{"formula": "La3Rh2In3", "sg": "P-62m", "case": "(10-10) surface, 13.2 Å film", "xc": "r2SCAN+SOC", "remark": "doubtful: it includes the strain energy of another functional's geometry", "surface energy γ [J/m²]": 0.99}
{"formula": "FeAl6Si2", "sg": "P-62m", "case": "(10-10) surface, 17.3 Å film", "xc": "HSE06", "computed band gap [eV]": 0.00}
{"formula": "Mo3Ru2Ni", "sg": "P-6m2", "case": "(11-20) surface, 4.1 Å film", "xc": "LDA", "remark": "doubtful", "electronic density of states near the Fermi level (within about 0.2 eV) [states/eV per atom]": 1.204}
{"formula": "Ta7Ir6(10-11) surface", "sg": "R-3m, #166", "case": "slab thickness = 4.5 Å", "xc": "r2SCAN", "electron work function [eV]": 4.32}
{"formula": "LaCu4Al8", "sg": "C2/m, #12", "case": "Al-site Zn (14-fold site), 1 of 16 replaced", "xc": "PBEsol", "electronic density of states near the Fermi level (within about 0.4 eV) [states/eV per atom]": 0.273}
{"formula": "HoPO4", "case": "(110) film, about 10 Å thick, with S for the outermost O", "xc": "PBEsol", "net spin moment [μB per atom]": 0.64}
{"formula": "KInH", "sg": "R-3m", "case": "Ba substituting for K, 1 in 8", "xc": "LDA", "computed highest occupied to lowest unoccupied eigenvalue gap [eV]": 0.000}
{"formula": "Rb3NbS2Te2", "sg": "Fmm2, #42", "xc": "r2SCAN", "average volume per atom [Å³ per atom]": 39.1}
{"formula": "VMnRuCo", "sg": "F-43m", "xc": "PBEsol", "bulk modulus [GPa]": 232}
{"formula": "ZrNi2Si2", "sg": "I4/mmm, #139", "case": "Ni-site Pd, 1 of 10 replaced", "xc": "PBEsol", "substitutional energy [eV]": 0.25}
{"formula": "Ti6PdIn", "sg": "Pm-3, #200", "case": "Pd-site Au, 1 of 4 replaced", "xc": "r2SCAN", "electronic density of states near the Fermi level (within about 0.4 eV) [states/eV per atom]": 1.133}
{"formula": "strontium hafnium oxide", "sg": "Cmcm, #63", "case": "Sr-site Ru (4-fold site), 1 of 8 replaced", "xc": "TM", "total spin moment per cell [μB]": 2, "maximum local spin moment [μB]": 1.639}
{"formula": "Y2LuSc3Pd6", "sg": "Immm, #71", "xc": "r2SCAN", "electronic density of states near the Fermi level (within about 0.4 eV) [states/eV per atom]": 0.615, "max. Γ phonon freq. (computed cell) [cm⁻¹]": 216.6, "energy of mixing ΔE_mix (reference states: YScPd2 and LuScPd2, both in space group Fm-3m) [meV atom⁻¹]": 0.203}
{"formula": "ordered HfGa0.5Al1.5", "sg": "R-3m, #166", "case": "neutral Al on the Hf site, 24-atom host supercell, chemical potentials taken from the elemental phases", "xc": "r2SCAN", "formation energy E_f [eV]": 2.00}
{"formula": "Ti2AlC MAX phase", "case": "Al-site Sb, 1 of 8 replaced", "xc": "r2SCAN", "substitutional energy [eV]": -0.50}
{"formula": "La2Pd3AlSi4", "sg": "P-4m2, #115", "case": "neutral Si on the Pd site (5-fold site), 30-site supercell", "xc": "r2SCAN", "electronic density of states near the Fermi level (within about 0.4 eV) [states/eV per atom]": 0.297}
{"formula": "UB2C", "sg": "Pmma", "case": "(001) surface, 8.1 Å film", "xc": "r2SCAN+D4", "electronic density of states near the Fermi level (within about 0.2 eV) [states/eV per atom]": 0.943}
{"formula": "K2TiBr4I2(001) surface", "sg": "C2/m, #12", "case": "slab thickness = 18.7 Å", "xc": "HSE12", "computed band gap [eV]": 2.80}
{"formula": "Cu2GaAlO4", "sg": "Pmma, #51", "case": "neutral missing Ga atom, 32-atom host supercell, chemical potentials taken from the elemental phases", "xc": "r2SCAN", "formation energy E_f [eV]": 6.97}
{"formula": "Fe3Sn(111) surface", "sg": "Pm-3m, #221", "case": "slab thickness = 8.6 Å", "xc": "r2SCAN", "electronic density of states near the Fermi level (within about 0.2 eV) [states/eV per atom]": 0.802, "spin polarization near E_F [%]": -45.77, "maximum local spin moment [μB]": 2.869}
{"formula": "SrLa2ZrO6", "sg": "R3, #146", "xc": "PBEsol", "bulk modulus [GPa]": 110}
{"formula": "Cu6AlGe", "sg": "P4/mmm, #123", "xc": "r2SCAN", "calculated density [g/cm³]": 8.169, "mean nearest-neighbour distance [angstrom]": 2.578, "average bond length from Ge to its 12 closest atoms [angstrom]": 2.591, "average bond length from Al to its 12 closest atoms [angstrom]": 2.580}
{"formula": "WPd9Zn2", "sg": "P4/mmm, #123", "xc": "r2SCAN", "formation enthalpy [eV atom⁻¹]": -0.26}
{"formula": "Ca2TiRh4As3", "sg": "P-4m2", "case": "neutral Rh interstitial, 30-atom cell", "xc": "BEEF-vdW", "electronic density of states near the Fermi level (within about 0.4 eV) [states/eV per atom]": 0.588}
{"formula": "SrCaAuN", "sg": "P21/m, #11", "case": "Ca-site Pb, 1 of 8 replaced", "xc": "r2SCAN", "lattice constant a [angstrom]": 3.711, "lattice parameter b [angstrom]": 4.925, "c-axis length [angstrom]": 9.607, "mean distance between the dopant and its 4 nearest neighbours [angstrom]": 2.438, "relative variation of the volume per atom [%]": -0.674}
{"formula": "HfZr2Ru9C3", "sg": "P-3m1", "xc": "r2SCAN", "computed band gap [eV]": 0.00}
{"formula": "Ta4CS5(100) surface", "sg": "C2/m, #12", "case": "slab thickness = 14.6 Å", "xc": "r2SCAN", "mean nearest-neighbour distance [angstrom]": 2.309, "vertical distance between the film's topmost and bottommost nuclei [angstrom]": 12.51, "shortest interatomic distance d_min [angstrom]": 2.058}
{"formula": "half-Heusler VRuSb(110) surface", "case": "slab thickness = 12.7 Å", "xc": "LDA", "ionization potential (IP) [eV]": 4.58}
{"formula": "NbWIr2", "sg": "Pmmm", "case": "neutral Nb vacancy, 32-atom cell, from the pure elements", "xc": "HSE06", "remark": "doubtful: it includes the strain energy of another functional's geometry", "formation energy E_f [eV]": 4.31}
{"formula": "BaAgF6", "sg": "C2/m", "case": "(010) surface, 11.5 Å film", "xc": "LDA", "electron work function [eV]": 7.92}
{"formula": "Y3NiAlS7", "sg": "P63, #173", "case": "S-site P (site 3 of 3), 1 of 14 replaced", "xc": "r2SCAN0", "computed highest occupied to lowest unoccupied eigenvalue gap [eV]": 2.306, "total spin moment per cell [μB]": 3, "maximum local spin moment [μB]": 1.485}
{"formula": "Rh2AuIn", "sg": "P4/mmm, #123", "case": "neutral missing Rh atom, 32-atom host supercell, chemical potentials taken from the elemental phases", "xc": "PET-OMat-S (machine-learned potential)", "formation energy E_f [eV]": 0.15}